{"formula": "Rb2AgInCl6 double perovskite", "sg": "Fm-3m", "case": "-0.5% biaxial strain in the (001) plane", "xc": "DFT-PBEsol", "theoretical lowest direct bandgap [eV]": 0.718}
{"formula": "wurtzite boron arsenide", "case": "+2.4% biaxial (0001) strain at constant perpendicular cell length", "xc": "GW (G₀W₀@PBE)", "theoretical lowest direct bandgap [eV]": 2.185, "measured": "unstrained BAs (F-43m): smallest direct gap = 4.12 eV (298 K, ellipsometry)"}
{"formula": "NbRhCoAg", "sg": "Pmmm", "xc": "MACE-MPA-0 (machine-learned potential)", "remark": "without LO-TO splitting", "ω_max(Γ) [cm^-1]": 227}
{"formula": "InCu₇O₄", "sg": "C2/m", "case": "-3% biaxial strain parallel to (001)", "xc": "revTPSS", "theoretical energy gap [eV]": 0.18}